With PBE+D3, we obtain for a neutral La vacancy in Ca3La3Pb2 (R-3m) (32-site supercell) a density of electronic states g(E) within roughly 0.4 eV on either side of the Fermi level of 0.841 states/eV per atom. With r2SCAN+SOC, we obtain for a Zn atom occupying an Al lattice site in ThRhAl (P-62m) (16.7% Zn-doped) a density of electronic states g(E) within roughly 0.4 eV on either side of the Fermi level of 0.633 states/eV per atom. Calculations on a C atom occupying an O lattice site (4-fold site) in KNb4O5F (P4/mmm) (1 out of 15) with DFT (PBEsol) yield a density of electronic states g(E) within roughly 0.4 eV on either side of the Fermi level of 0.329 states/eV per atom. Calculations on a neutral W vacancy in WRuO4 (P-421m) (24-atom cell) with AM05 yield a density of electronic states g(E) within roughly 0.4 eV on either side of the Fermi level of 0.337 states/eV per atom. Calculations on TiTaWN3 (P3m1) with LAK yield a density of electronic states g(E) within roughly 0.4 eV on either side of the Fermi level of 0.239 states/eV per atom. With DFT (r2SCAN), we obtain for GaAlBi2 (P3m1) (+2% biaxial strain in the (0001) plane) a density of electronic states g(E) within roughly 0.4 eV on either side of the Fermi level of 0.055 states/eV per atom. With DFT (PBE), we obtain for In substituting for Pb in Li4Au2GaPb (R3m) (1 in 4) a density of electronic states g(E) within roughly 0.4 eV on either side of the Fermi level of 0.291 states/eV per atom. Calculations on hcp Al (P63/mmc) with DFT (LDA) yield a density of electronic states g(E) within roughly 0.4 eV on either side of the Fermi level of 0.429 states/eV per atom and a highest zone-center phonon frequency of the computed cell of 309.1 1/cm. Calculations on SiAl2 (I4/mmm) with DFT (PBE) yield a density of electronic states g(E) within roughly 0.4 eV on either side of the Fermi level of 0.386 states/eV per atom. Calculations on HfAlN (Pmn21) with DFT (PBEsol) yield a density of electronic states g(E) within roughly 0.4 eV on either side of the Fermi level of 0.261 states/eV per atom. Calculations on Ni2SbTe2 (P63/mmc) with DFT (PBEsol) yield a density of electronic states g(E) within roughly 0.4 eV on either side of the Fermi level of 0.558 states/eV per atom. Calculations on a P atom occupying an O lattice site (next to 2 Ti) in Y3TiO6 (P-62m) (8.33% P-doped) with r2SCAN+rVV10 yield a density of electronic states g(E) within roughly 0.4 eV on either side of the Fermi level of 0.278 states/eV per atom, a spin polarization around the Fermi energy of 50.62 %, a cell spin magnetic moment of 0.761 μ_B and a largest single-site spin moment (m_max) of 0.310 μ_B. With DFT (PBEsol), we obtain for MgSi (P-1) a density of electronic states g(E) within roughly 0.4 eV on either side of the Fermi level of 0.305 states/eV per atom. With r2SCAN+rVV10, we obtain for WMo2C3 (P-6m2) a density of electronic states g(E) within roughly 0.4 eV on either side of the Fermi level of 0.197 states/eV per atom. Calculations on WMo2CrN4 (P-3m1) with LAK yield a density of electronic states g(E) within roughly 0.4 eV on either side of the Fermi level of 0.429 states/eV per atom. Calculations on SbNbS4 (P-6m2) with vdW-DF-cx (remark: doubtful) yield a density of electronic states g(E) within roughly 0.4 eV on either side of the Fermi level of 0.576 states/eV per atom. Calculations on a neutral Co vacancy in TiCoSi (P31m) (27-atom cell) with DFT (PBE) yield a density of electronic states g(E) within roughly 0.4 eV on either side of the Fermi level of 0.748 states/eV per atom. With DFT (LDA), we obtain for PtSeTe (Cm) a density of electronic states g(E) within roughly 0.4 eV on either side of the Fermi level of 0.361 states/eV per atom. With DFT (r2SCAN), we obtain for NbW2MoS8 (P-6m2) a density of electronic states g(E) within roughly 0.4 eV on either side of the Fermi level of 0.181 states/eV per atom. Calculations on a sheet of TiSnS2Se2 with DFT (PBE) yield a density of electronic states g(E) within roughly 0.4 eV on either side of the Fermi level of 0.252 states/eV per atom. Calculations on alpha-LiBi with DFT (PBE) yield a density of electronic states g(E) within roughly 0.4 eV on either side of the Fermi level of 0.316 states/eV per atom. With DFT (PBEsol), we obtain for Ti8V2C3N3 (P3m1) a density of electronic states g(E) within roughly 0.4 eV on either side of the Fermi level of 0.653 states/eV per atom. With optB86b-vdW, we obtain for Fe substituting for Cu in beta-brass (CuZn) (Pm-3m) (25% Fe) a density of electronic states g(E) within roughly 0.4 eV on either side of the Fermi level of 0.337 states/eV per atom, a spin polarization around the Fermi energy of 18.09 %, a cell spin magnetic moment of 0.845 μ_B and a largest single-site spin moment (m_max) of 1.182 μ_B. With DFT (PBEsol), we obtain for a neutral Ti vacancy in Ti2CGe MAX phase (32-site supercell) a density of electronic states g(E) within roughly 0.4 eV on either side of the Fermi level of 0.356 states/eV per atom. With DFT (LDA), we obtain for a neutral Nb vacancy in L12 NbZn3 (Pm-3m) (32-atom cell) a density of electronic states g(E) within roughly 0.4 eV on either side of the Fermi level of 0.414 states/eV per atom. With AM05, we obtain for Ni8TiGeSi6 (R3) a density of electronic states g(E) within roughly 0.4 eV on either side of the Fermi level of 0.471 states/eV per atom and an E_mix (ref. Ni4GeSi3 and Ni4TiSi3, both R3) of -20.21 meV atom⁻¹. Calculations on rhombohedral Sb (R-3m) with vdW-DF-cx (remark: doubtful) yield a density of electronic states g(E) within roughly 0.4 eV on either side of the Fermi level of 0.169 states/eV per atom. With AM05, we obtain for a Fe atom occupying a Co lattice site in CoNiGe2 (Pmc21) (25% Fe-doped, at a (100) biaxial strain of +2% (ordered structure's axes)) a density of electronic states g(E) within roughly 0.4 eV on either side of the Fermi level of 0.504 states/eV per atom, a spin polarization around the Fermi energy of -14.89 %, a cell spin magnetic moment of 1.194 μ_B and a largest single-site spin moment (m_max) of 0.992 μ_B. With DFT (PBEsol), we obtain for a neutral Hf-on-Ti antisite in TiHfCN (R3m) (28-atom cell) a density of electronic states g(E) within roughly 0.4 eV on either side of the Fermi level of 0.289 states/eV per atom. Calculations on Zr2CS MAX phase (P63/mmc) with AM05 yield a density of electronic states g(E) within roughly 0.4 eV on either side of the Fermi level of 0.217 states/eV per atom. Calculations on In2S2Se (Cc) with PBE+D3 (remark: doubtful) yield a density of electronic states g(E) within roughly 0.4 eV on either side of the Fermi level of 0.024 states/eV per atom. Calculations on a neutral Nb vacancy in NbWS4 (P-6m2) (24-atom cell) with vdW-DF-C09 yield a density of electronic states g(E) within roughly 0.4 eV on either side of the Fermi level of 0.266 states/eV per atom.